{"compound": "LaMnNi4", "space_group": "Cmmm", "method": "r2SCAN", "magnetic moment per atom [μB/atom]": 0.82}
{"compound": "CdCrF6", "space_group": "R-3", "method": "PBE", "magnetic moment per atom [μB/atom]": 0.25}
{"compound": "Cs3Zn2W2Cl13", "space_group": "Cm", "method": "r2SCAN+U+rVV10", "magnetic moment per atom [μB/atom]": 0.00}
{"compound": "Rb2TcF6", "space_group": "P-3m1", "method": "r2SCAN", "magnetic moment per atom [μB/atom]": 0.00}
{"compound": "Pu5Ru3", "space_group": "I4/mcm", "method": "PBE", "magnetic moment per atom [μB/atom]": 3.16}
{"compound": "SnF4 (tin(IV) fluoride)", "space_group": "I4/mmm", "method": "PBE", "magnetic moment per atom [μB/atom]": 0.00}
{"compound": "MgCd2S3", "space_group": "P-3m1", "method": "r2SCAN+rVV10", "magnetic moment per atom [μB/atom]": 0.00}
{"compound": "Cs3MnI5", "space_group": "I4/mcm", "method": "r2SCAN+U", "remark": "the magnetic order is undecided", "magnetic moment per atom [μB/atom]": 0.56}